Calculated properties

Compound  System  Method  Result
reactant complex of the gas-phase ligand exchange SiH3N(CH3)2 + Zn(C2H5)2 → SiH3CH2CH3 + Zn(N(CH3)2)(C2H5)  in the singlet electronic state  ωB97X-D3(BJ)  entropy relative to the separated reactants at 298 K and 1 bar -180.9 J/(mol K); Σq_Hirshfeld (atoms of reactant 1) 0.13 e
reactant-side complex of the vapor-phase reaction between MoO2Br2 and C6H5OH that produces MoO(OC6H5)(OH)Br2  singlet; second reactant: a molecular model of a phenolic hydroxyl; surface modeled: an oxidised carbon mask, or a resist  ωB97X-D3(BJ)  entropy relative to the separated reactants at 298 K and 1 bar -166.8 J/(mol K); Σq_Hirshfeld (atoms of reactant 1) -0.10 e
entrance-channel complex of the gas-phase PtF6 + AlH3 → PtHF5 + AlH2F exchange reaction  triplet electronic state  ωB97X-D3(BJ)  entropy relative to the separated reactants at 298 K and 1 bar -116.4 J/(mol K); bond length d_F–Al of the additional bond between the two reacting species 1.90 Å; F–Al Mayer BO (additional inter-reactant bond) 0.52; Σq_Hirshfeld (atoms of reactant 1) -0.17 e; fragment spin population of reactant 1 1.04
the product complex of the gas-phase ligand exchange WOF4 + AlCl3 → WOClF3 + AlCl2F  singlet  ωB97X-D3(BJ) (ωB97X-V for some structures)  entropy relative to the separated reactants at 298 K and 1 bar -169.6 J/(mol K)